Calculated properties

Q: What does DFT-LDA give for MgCd3SeTe3 [#156] (ε_[11-20] = +1.5%, uniaxial)?
A: The strain-induced change in total energy is 0.744 meV atom⁻¹ and the longitudinal stress in uniaxial tension (+) or compression (−) is 0.518 GPa.

Q: What does DFT (PBEsol) give for CsBrF2 [Pnnm] (+1% biaxial strain in the (010) plane)?
A: The strain-induced change in total energy is 0.260 meV atom⁻¹ and the ⟨σ∥⟩ (tension positive) is 0.152 GPa.

Task: estimate the DFT-LDA result for Sc2S2Se [#166].
Answer: mh* (harmonic average over directions) 0.348 mₑ, G_Hill 22.16 GPa, Hill-averaged Young's modulus 56.06 GPa, elastic stiffness coefficient c11 118.2 GPa and elastic stiffness coefficient c12 30.77 GPa

Q: What does DFT (PBEsol) give for CoNi2Pd intermetallic [#166]?
A: The elastic stiffness coefficient c12 is 152.5 GPa, the elastic stiffness coefficient c13 is 129.5 GPa, the elastic stiffness coefficient c33 is 392.9 GPa, the elastic stiffness coefficient c44 is 80.93 GPa, the highest spin magnetic moment among all atomic sites is 1.810 μB and the VRH Poisson's ratio is 0.307.

Task: estimate the r²SCAN+SOC result for Ag2PtF6 [R-3] (+0.75% shear strain between [1-100] and [0001]).
Answer: strain-induced change in total energy 0.026 meV atom⁻¹ and τ_shear 0.076 GPa

Task: estimate the r2SCAN meta-GGA result for TaPt2SSe5 [#156] (under 2 GPa pressure).
Answer: D(E) averaged from about 0.2 eV below to about 0.2 eV above EF 0.272 states/eV per atom

Q: What does r2SCAN meta-GGA give for Mg4N2Se [Cmcm]?
A: The mean atomic volume is 14 Å3/atom.

Q: What does DFT (PBEsol) give for Au5Ge (gold germanide) [#12]?
A: The D(E) averaged from about 0.2 eV below to about 0.2 eV above EF is 0.331 states/eV per atom, the G_Hill is 15.24 GPa, the Hill-averaged Young's modulus is 44.22 GPa, the VRH Poisson's ratio is 0.451, the longitudinal acoustic velocity (polycrystalline average) is 3.165 km/s and the polycrystalline shear wave velocity is 0.945 km/s.

Task: estimate the rev-vdW-DF2 result for MgLaCuZn [F-43m] (on the lattice of MgScCuZn).
Answer: D(E) averaged from about 0.2 eV below to about 0.2 eV above EF 0.317 states/eV per atom and average Fermi velocity 5.254 10⁵ m/s

Q: What does HSE06 hybrid DFT give for Zr2TeSe [Imma]?
A: The mean atomic volume is 25 Å3/atom.

Task: estimate the HSE06 hybrid DFT result for Hg4TeSe3 [P-43m].
Answer: ΔHf -0.3 eV atom⁻¹

Q: What does PET-MAD-S 1.6 (machine-learned potential) give for SrGeCl [R-3m]?
A: The G_Hill is 13.57 GPa, the Hill-averaged Young's modulus is 33.74 GPa, the elastic stiffness coefficient c11 is 58.79 GPa, the elastic stiffness coefficient c12 is 22.55 GPa, the elastic stiffness coefficient c13 is 12.59 GPa and the elastic stiffness coefficient c33 is 19.36 GPa.

Q: What does r2SCAN meta-GGA give for Ni4AuAl3 intermetallic [#123]?
A: The D(E) averaged from about 0.2 eV below to about 0.2 eV above EF is 0.450 states/eV per atom.

Q: What does BEEF-vdW give for Hf2SiO [P63/mmc]?
A: The mean atomic volume is 15 Å3/atom.

Q: What does DFT (PBEsol) give for ZrReSi (zirconium rhenium silicide) [#189]?
A: The e-ph resistivity at 300 K (I ∥ ab) is 68.66 μΩ cm, the phonon-limited resistivity along the c axis at 300 K is 25.79 μΩ cm, the λep is 0.175 and the electron MFP at 300 K is 9.263 nm.

Task: estimate the r²SCAN+rVV10 result for ZnPSe2S [#2].
Answer: ΔHf -0.4 eV atom⁻¹